crystal  space group  functional  density of states at the Fermi level [per eV per atom]
rhombohedral Y$_{2}$SbS  R-3m, rhombohedral  r²SCAN+rVV10  0.39
Y6SbO12  R-3  DFT-r2SCAN  0.43
C26H22N6S8  P-1  r²SCAN+rVV10  0.047
La3Pd3Zn  Cmcm  DFT-r2SCAN  0.73
Y8Se  P-62m  DFT-r2SCAN  0.76
orthorhombic MgPd$_{3}$Au$_{4}$  C222, orthorhombic  DFT-r2SCAN  0.34
rhombohedral YTiN$_{2}$  R-3m, rhombohedral  DFT-r2SCAN  0.33
PuCu2  Imma  DFT-r2SCAN  0.72
SrPdPtAl2  P4/nmm  DFT-r2SCAN  0.47
tetragonal Hf$_{2}$FeAu  P4/mmm, tetragonal  DFT-r2SCAN  0.60
cubic NiCuGaAl  F-43m, cubic  DFT-r2SCAN  0.22
cubic Y$_{7}$Sc  Fm-3m, cubic  DFT-r2SCAN  1.30
tetragonal ZrNb  P4/nmm, tetragonal  DFT-r2SCAN  1.38
orthorhombic ScInGe  Cmcm, orthorhombic  DFT-r2SCAN  0.33
tetragonal Mg$_{4}$WRh$_{5}$  P4/mmm, tetragonal  DFT-r2SCAN  0.52
orthorhombic YMg$_{7}$Ag$_{5}$  Imm2, orthorhombic  DFT-r2SCAN  0.48